RPBE run on B1 Mo1 Nb1 [Cmcm], (111) surface plane finished: RPBE E_ads(H2O, molecular) = -0.55 eV
RPBE run on O4 Y2 [C2/m], (11-1) surface plane finished: RPBE E_ads(H2O, molecular) = -0.52 eV
RPBE run on Ti5SiSb2 [I4/mcm], (100) surface finished: RPBE E_ads(H2O, molecular) = -0.71 eV
RPBE run on Ag1 As3 Sn2 [Cc], (010) surface plane finished: RPBE E_ads(H2O, molecular) = -0.33 eV
RPBE run on TaIr3Al2 [P4/mmm], (001) surface finished: RPBE E_ads(H2O, molecular) = -0.47 eV
RPBE run on Al1 Fe3 Zr2 [P63/mmc], (0001) surface plane finished: RPBE E_ads(H2O, molecular) = -0.58 eV
RPBE run on B2 FeCo [Pm-3m], (110) surface finished: RPBE E_ads(H2O, molecular) = -0.19 eV